DFT results

According to RPBE, grain-boundary diffusion of Mn along the (10-12)[1-210] symmetric tilt boundary of hcp Ru (remark: the same calculation in r2SCAN missed its lab check) has an energy of the substitutional Mn above the most stable state of Mn there of 0.00 eV, an energy of the pair of substitutional Mn and a vacancy on Ru sites above the most stable state of Mn there of 1.44 eV and an energy of the Mn interstitial or interstitialcy above the most stable state of Mn there of 2.85 eV.
At the r²SCAN level, Mg diffusion along the coincidence interface of Cu(111) with C-terminated 3C-SiC(-1-1-1) (matched at 13:9 surface cells, rotated by 13.9°, SiC strained by -1.4% and -1.4%) (remark: this method missed its lab check; an idealized interface) shows a segregation energy from its most stable site in bulk Cu (negative if bound) of -1.05 eV.
At the harmonic transition-state theory on rev-vdW-DF2 level, the reaction Pt(CH3)3(Cp)* + O* → Pt(cyclo[CCHCHCHCH])(CH3)3* + OH* on Pt(111) (remark: this method missed its lab check on barriers; an adsorbate's ring lies on the surface, and has nearly left its metal; a pose with a barely broken bond is lower) shows a log10 of the backward rate constant in s⁻¹ (300 °C, per site at unit coverages) of -7.0.
According to ωB97X-D3(BJ), the gas-phase addition reaction of WO2Cl2 with H2S giving WO(OH)(SH)Cl2 has a Hirshfeld charge on the W in the first reactant of 0.78 e, a H-S distance (reacting bond in the second reactant) of 1.34 Å and a H-S Mayer bond order (reacting bond in the second reactant) of 0.99.
At the RPBE//r2SCAN+rVV10 level, initially bare Si0.5Ge0.5(100), with buckled dimers (p(2×2)), after adsorbing 0.8 O per nm² (1.23 nm² cell) (remark: a rebuilt layer, which a real surface needn't reach; one random arrangement of the alloy; r2SCAN+rVV10 missed its lab check on level shifts) shows a shift of the vacuum level from the unmodified surface (against the potential deep in the slab) of 0.01 eV.
At the HISS level, Cr replacing Al (Cr(Al)) in aluminum nitride (AlN) (net spin 1 μB at charge +2 and 2 μB at charge +1) (remark: such values missed their lab check) shows a vertical emission energy if radiative (electron capture at charge +2) of 5.61 eV and a vertical photoionization energy (hole release from charge +2) of 1.01 eV.
At the RPBE//rev-vdW-DF2 level, CNH2* dissociation into NH2* and C* on Si-terminated HfSi(210), cell axes b < c < a (remark: not checked against measurements; the surface itself rearranges) shows a reaction energy (each species adsorbed separately) of 0.26 eV.
According to RPBE on rescaled rev-vdW-DF2 geometries, Al-terminated NiAl(100) with one Ni atom 1.4 Å below the surface replaced by Mg (remark: the same calculation in rev-vdW-DF2 missed its lab check on pure metals) has a segregation energy (from the like site 4.3 Å deep, negative if this site is favored) of -0.23 eV.
At the HSE06 on r2SCAN+rVV10 geometries level, SrTiO3 in the perovskite structure with 2 Na and 2 Ta substituting for Sr and Ti, respectively, per 8 f.u. (one quasi-random cell, stress-free) (remark: not checked against measurements) shows an energy relative to 0.75 perovskite SrTiO3 + 0.25 perovskite NaTaO3 of 48.1 meV per formula unit.
According to optB86b-vdW on r2SCAN geometries, vanadium on a lattice site in rhenium (Re) (space group P6_3/mmc, hexagonal) (remark: not checked against measurements) has a solution energy (against bulk V) of 0.31 eV.
At the HSE06 on r2SCAN geometries level, an O atom (bonded to 2 In and 1 Ga; 3.93 Å from the defect) at an O vacancy (charge 0; the missing O was bonded to 2 In and 1 Ga; nearest metals In at 1.3 Å, In at 1.9 Å, Ga at 2.6 Å, Zn at 3.1 Å and In at 3.9 Å) in amorphous phase of In-Ga-Zn-O with 4:1:1 cation stoichiometry (remark: such values missed their lab check; a learned potential made the glass; the sign means little, as η is near 1) shows a quadrupole coupling C_Q of ¹⁷O of 3.31 MHz.
According to r2SCAN+rVV10, polar orthorhombic (Pca21) Hf0.5Zr0.5O2 with Sc on 12.5% of the cation sites and compensating vacancies on 3.12% of the O sites ((001) film at +2% biaxial strain, one quasi-random Hf14Zr14Sc4O62 cell, uniform polarization reversal with oxygen crossing the cation planes, through Pbcm) (remark: not checked against measurements) has a switching barrier of 179.6 meV per formula unit, an energy of the reversed state relative to the start, with the dopants left in place of 12.4 meV per formula unit and a spontaneous polarization (half the charge switched along c) of 75.0 μC/cm².
At the RPBE//rev-vdW-DF2 level, the reaction Ti(C6H6)2* → Ti(cyclo[CCHCHCHCHCH])(C6H6)* + H* on Si-terminated C54-TiSi2(111) precovered with 8.8 Cl per nm² (1.82 nm² cell) (remark: the surface itself rearranges; an adsorbed state may be short-lived; the layer has a lower arrangement that the search missed; the barrier may be far too high, as the path may not begin at the reactant's lowest pose; the layer rearranges into a higher form than its reference, and a lower one may exist; may include a further rebuilding of the surface; only an estimate, as no saddle converged) shows an activation barrier from the adsorbed reactant of 1.84 eV.
At the DD-r2SCAN level, C replacing La (C(La)) in A-type lanthanum oxide (net spin 1 μB at charge 0 and 0 μB at charge -1, in a metastable form at charge 0) (remark: it has rearranged away from the named sites; one charge is never the lowest (negative U); such values missed their lab check) shows a relaxation energy (charge 0, from the geometry of charge -1) of 1.98 eV and a relaxation energy (charge -1, from the geometry of charge 0) of 1.98 eV.
At the TASK on r2SCAN geometries level, BP (F-43m) with 6.25% of the P atoms replaced by O (2.7×10²¹ cm⁻³) (periodic array of neutral dopants, at the undoped r2SCAN lattice, site symmetry 3m, no spin-orbit coupling) (remark: not checked against measurements) shows a magnetic moment per dopant of 1 μB, a magnetic moment on O of 0.03 μB and a magnetic moment on O's neighbors of 0.36 μB.
At the r²SCAN level, P diffusion along the Σ7 (321)[-111] symmetric tilt grain boundary in fcc Ir (remark: this method missed its lab check) shows a migration barrier of the pair of substitutional P and a vacancy on Ir sites (along [-111]) of 1.30 eV, a migration barrier of the pair of substitutional P and a vacancy on Ir sites (along [1-45]) of 1.49 eV, a migration barrier of the P interstitial or interstitialcy (along [-111]) of 1.63 eV and a migration barrier of the P interstitial or interstitialcy (along [1-45]) of 2.48 eV.